1. amorphous (Al₂O₃)₀.₂₈₂(ZrO₂)₀.₃₂₁(MgO)₀.₂₈₂(HfO₂)₀.₁₁₅: r²SCAN+rVV10 (remark: a learned potential made the glass) mass density 4.573 g cm⁻³, Young's modulus E 147 GPa, mean cation coordination number 5.26, mean nearest-neighbour bond distance 1.983 Å, ΔE_f -3.34 eV/atom
2. amorphous (SiO₂)₀.₆₃₁(MgO)₀.₂₂₅(P₂O₅)₀.₀₇(GeO₂)₀.₀₇₅: r²SCAN+rVV10 (remark: a learned potential made the glass) mass density 2.575 g cm⁻³, Young's modulus E 72.2 GPa, mean cation coordination number 4.12, mean nearest-neighbour bond distance 1.705 Å, ΔE_f -2.79 eV/atom
3. W₄₂Mo₃₁Si₂₇ glass: DFT-r2SCAN (remark: a learned potential made the glass) mass density 12.51 g cm⁻³, average number of nearest neighbors per atom 12.5, mean nearest-neighbour bond distance 2.807 Å, ΔE_f 0.0833 eV/atom
4. amorphous (Ta₂O₅)₀.₃₇₉(TeO₂)₀.₆₂₁: r²SCAN+rVV10 (remark: a learned potential made the glass) mass density 6.461 g cm⁻³, Young's modulus E 65.0 GPa, mean cation coordination number 4.90, mean nearest-neighbour bond distance 1.957 Å, ΔE_f -2.22 eV/atom
5. amorphous (Nb₂O₅)₀.₅₅(BaO)₀.₄₅: r²SCAN+rVV10 (remark: a learned potential made the glass) mass density 4.707 g cm⁻³, Young's modulus E 57.1 GPa, mean cation coordination number 6.33, mean nearest-neighbour bond distance 2.285 Å, ΔE_f -3.03 eV/atom
6. amorphous (In₂O₃)₀.₃₃₃(ZnO)₀.₄₂₇(SnO₂)₀.₁₄₇(GeO₂)₀.₀₉₃: r²SCAN+rVV10 (remark: a learned potential made the glass) mass density 6.307 g cm⁻³, Young's modulus E 100 GPa, mean cation coordination number 5.09, mean nearest-neighbour bond distance 2.077 Å, ΔE_f -1.72 eV/atom
7. amorphous (Al₂O₃)₀.₃₇₉(SrO)₀.₄₂₈(TiO₂)₀.₁₁(SiO₂)₀.₀₈₃: a learned potential mass density 3.391 g cm⁻³, atomic number density ρ_0 70.30 atoms/nm³, mean cation coordination number 5.037
8. amorphous Ge₅Si₂₁Te₁₀Se₆₄: r²SCAN+rVV10 (remark: a learned potential made the glass) mass density 3.815 g cm⁻³, Young's modulus E 12.5 GPa, average number of nearest neighbors per atom 2.53, mean nearest-neighbour bond distance 2.351 Å, ΔE_f -0.273 eV/atom
9. amorphous (Ta₂O₅)₀.₃₁₆(WO₃)₀.₃₄₂(GeO₂)₀.₂₂₄(TiO₂)₀.₁₁₈: r²SCAN+rVV10 (remark: a learned potential made the glass) mass density 6.006 g cm⁻³, Young's modulus E 59.4 GPa, mean cation coordination number 5.20, mean nearest-neighbour bond distance 1.899 Å, ΔE_f -2.59 eV/atom
10. amorphous (ZrO₂)₀.₄₆(SiO₂)₀.₃₄(HfO₂)₀.₂: r²SCAN+rVV10 (remark: a learned potential made the glass) mass density 5.183 g cm⁻³, Young's modulus E 104 GPa, mean cation coordination number 5.46, mean nearest-neighbour bond distance 1.998 Å, ΔE_f -3.40 eV/atom
11. amorphous Ge28Si24Se38S10: r²SCAN+rVV10 (remark: a learned potential made the glass) mass density 3.774 g cm⁻³, Young's modulus E 31.1 GPa, average number of nearest neighbors per atom 3.02, mean nearest-neighbour bond distance 2.372 Å, ΔE_f -0.204 eV/atom
12. amorphous (La₂O₃)₀.₄₂₉(SiO₂)₀.₄₉₆(Al₂O₃)₀.₀₇₅: r²SCAN+rVV10 (remark: a learned potential made the glass) mass density 4.992 g cm⁻³, Young's modulus E 83.4 GPa, mean cation coordination number 5.84, mean nearest-neighbour bond distance 2.260 Å, ΔE_f -3.50 eV/atom
13. amorphous Ga39Zn35In26 oxide: r²SCAN+rVV10 (remark: a learned potential made the glass) mass density 5.822 g cm⁻³, Young's modulus E 108 GPa, mean cation coordination number 4.74, mean nearest-neighbour bond distance 2.008 Å, ΔE_f -1.80 eV/atom
14. amorphous (Ta₂O₅)₀.₅₅₇(Y₂O₃)₀.₃₃(TiO₂)₀.₁₁₃: r²SCAN+rVV10 (remark: a learned potential made the glass) mass density 7.042 g cm⁻³, Young's modulus E 98.9 GPa, mean cation coordination number 6.19, mean nearest-neighbour bond distance 2.115 Å, ΔE_f -3.35 eV/atom
15. amorphous Sn₁₃Ge₁₈Sb₆Se₆₃: r²SCAN+rVV10 (remark: a learned potential made the glass) mass density 4.738 g cm⁻³, Young's modulus E 19.6 GPa, average number of nearest neighbors per atom 2.67, mean nearest-neighbour bond distance 2.524 Å, ΔE_f -0.251 eV/atom
16. Co₆₀Fe₂₆B₁₄ glass: DFT-r2SCAN (remark: a learned potential made the glass) mass density 8.181 g cm⁻³, average number of nearest neighbors per atom 12.3, mean nearest-neighbour bond distance 2.461 Å, ΔE_f 0.0409 eV/atom
17. amorphous Si₀.₆₇B₀.₂₇La₀.₀₆O₀.₇₅₂N₀.₇₂₂: r²SCAN+rVV10 (remark: a learned potential made the glass) mass density 2.795 g cm⁻³, Young's modulus E 117 GPa, mean cation coordination number 3.84, mean nearest-neighbour bond distance 1.720 Å, ΔE_f -1.90 eV/atom
18. melt-quenched amorphous 44.6SiO2–20.5Y2O3–34.9HfO2 (mol%): r²SCAN+rVV10 (remark: a learned potential made the glass) mass density 5.357 g cm⁻³, Young's modulus E 92.2 GPa, mean cation coordination number 5.41, mean nearest-neighbour bond distance 2.054 Å, ΔE_f -3.48 eV/atom
19. amorphous Sb₂₉Te₇₁: r²SCAN+rVV10 (remark: a learned potential made the glass) mass density 5.869 g cm⁻³, Young's modulus E 21.0 GPa, average number of nearest neighbors per atom 2.52, mean nearest-neighbour bond distance 2.895 Å, ΔE_f 0.0274 eV/atom
20. amorphous Si₀.₅₉Al₀.₃Zr₀.₁₁O₁.₀₄₄N₀.₅₃₈: r²SCAN+rVV10 (remark: a learned potential made the glass) mass density 3.172 g cm⁻³, Young's modulus E 149 GPa, mean cation coordination number 4.31, mean nearest-neighbour bond distance 1.799 Å, ΔE_f -2.38 eV/atom
21. melt-quenched amorphous 76.5HfO2–16.7Al2O3–6.8La2O3 (mol%): r²SCAN+rVV10 (remark: a learned potential made the glass) mass density 7.694 g cm⁻³, Young's modulus E 142 GPa, mean cation coordination number 5.99, mean nearest-neighbour bond distance 2.101 Å, ΔE_f -3.62 eV/atom
22. amorphous Ge₂₈Sb₃₆Se₃₆: r²SCAN+rVV10 (remark: a learned potential made the glass) mass density 5.304 g cm⁻³, Young's modulus E 29.9 GPa, average number of nearest neighbors per atom 2.99, mean nearest-neighbour bond distance 2.628 Å, ΔE_f -0.0354 eV/atom
23. amorphous (ZrO₂)₀.₄₄₃(HfO₂)₀.₄₂(Al₂O₃)₀.₁₃₆: r²SCAN+rVV10 (remark: a learned potential made the glass) mass density 6.707 g cm⁻³, Young's modulus E 143 GPa, mean cation coordination number 6.13, mean nearest-neighbour bond distance 2.066 Å, ΔE_f -3.59 eV/atom
24. amorphous Ge₂₇Sb₃₉Se₃₄: r²SCAN+rVV10 (remark: a learned potential made the glass) mass density 5.332 g cm⁻³, Young's modulus E 26.9 GPa, average number of nearest neighbors per atom 3.01, mean nearest-neighbour bond distance 2.634 Å, ΔE_f -0.0270 eV/atom
25. amorphous Ge₃₅Te₅₀Se₁₅: r²SCAN+rVV10 (remark: a learned potential made the glass) mass density 5.204 g cm⁻³, Young's modulus E 22.7 GPa, average number of nearest neighbors per atom 2.74, mean nearest-neighbour bond distance 2.606 Å, ΔE_f 0.00259 eV/atom
26. amorphous Al70Si14Hf9Y7 oxide: r²SCAN+rVV10 (remark: a learned potential made the glass) mass density 3.928 g cm⁻³, Young's modulus E 144 GPa, mean cation coordination number 4.79, mean nearest-neighbour bond distance 1.877 Å, ΔE_f -3.27 eV/atom
27. amorphous Sr51Si49 oxynitride with 17% N: a learned potential mass density 3.682 g cm⁻³, atomic number density ρ_0 65.82 atoms/nm³, mean cation coordination number 5.432
28. amorphous Ga38Sn33In29 oxide: r²SCAN+rVV10 (remark: a learned potential made the glass) mass density 6.216 g cm⁻³, Young's modulus E 111 GPa, mean cation coordination number 5.35, mean nearest-neighbour bond distance 2.033 Å, ΔE_f -1.85 eV/atom
29. amorphous As₂₆Sb₂₂Te₅₂: r²SCAN+rVV10 (remark: a learned potential made the glass) mass density 5.642 g cm⁻³, Young's modulus E 20.4 GPa, average number of nearest neighbors per atom 2.59, mean nearest-neighbour bond distance 2.759 Å, ΔE_f 0.0586 eV/atom
30. Co₇₄Ti₁₁B₁₅ glass: DFT-r2SCAN (remark: a learned potential made the glass) mass density 7.912 g cm⁻³, average number of nearest neighbors per atom 12.2, mean nearest-neighbour bond distance 2.467 Å, ΔE_f -0.0313 eV/atom
31. amorphous As₂₂Se₅₇S₂₁: r²SCAN+rVV10 (remark: a learned potential made the glass) mass density 3.856 g cm⁻³, Young's modulus E 12.5 GPa, average number of nearest neighbors per atom 2.22, mean nearest-neighbour bond distance 2.345 Å, ΔE_f 0.0262 eV/atom
32. amorphous Sb43Ga17Ge10Se30: r²SCAN+rVV10 (remark: a learned potential made the glass) mass density 5.480 g cm⁻³, Young's modulus E 36.4 GPa, average number of nearest neighbors per atom 3.22, mean nearest-neighbour bond distance 2.651 Å, ΔE_f -0.163 eV/atom